- bare Cu(111), tetrakis(dimethylamido)hafnium adsorbed on a full inhibitor layer of methanesulfonic acid (bound by MeSO3H → CH3SO3* + ½ H2; 5.4 per nm²), less one molecule per cell,, 1.48 nm² cell: r²SCAN+rVV10 (remark: the inhibitors move aside, over an unknown barrier; the reference layer relaxed to a lower form) shortest Hf–O distance between the molecule and an inhibitor (Hf in the molecule, O in the inhibitor) 2.27 Å, precursor Hf height above the top non-hydrogen atom of the undisturbed layer 1.2 Å, adsorbate net charge from Bader analysis 0.64 e
- amorphous Ta2O5 with 4.7 OH per nm², HfCl4 adsorbed on a full inhibitor layer of ethanol (bound by EtOH + OH* → C2H5O* + H2O; 4.7 per nm²), less one molecule per cell,, 1.27 nm² cell: r²SCAN+rVV10 (remark: one patch of a glass that a learned potential made; the slab has a lower form) shortest Hf–O distance between the molecule and an inhibitor (Hf in the molecule, O in the inhibitor) 2.31 Å, minimum Hf(molecule)–O(surface) distance 2.47 Å, precursor Hf height above the top non-hydrogen atom of the undisturbed layer -0.3 Å, adsorbate net charge from Bader analysis -0.08 e
- a-SiO2 slab with 4.1 surface OH per nm², tetrakis(dimethylamido)hafnium adsorbed on a full inhibitor layer of methanesulfonic acid (bound by MeSO3H + OH* → CH3SO3* + H2O; 3.4 per nm²), less one molecule per cell,, 1.45 nm² periodic slab model: r²SCAN+rVV10 (remark: one patch of a glass that a learned potential made; the slab has a lower form) shortest Hf–O distance between the molecule and an inhibitor (Hf in the molecule, O in the inhibitor) 2.54 Å, precursor Hf height above the top non-hydrogen atom of the undisturbed layer 0.9 Å, adsorbate net charge from Bader analysis 0.04 e
- bare tungsten(110), tetrakis(dimethylamido)hafnium adsorbed on a full inhibitor layer of benzaldehyde (bound by benzaldehyde → C7H5O* + ½ H2; 2.0 per nm²), 1.48 nm² periodic slab model: r²SCAN+rVV10 shortest Hf–O distance between the molecule and an inhibitor (Hf in the molecule, O in the inhibitor) 2.56 Å, precursor Hf height above the top non-hydrogen atom of the undisturbed layer 2.2 Å, adsorbate net charge from Bader analysis 0.12 e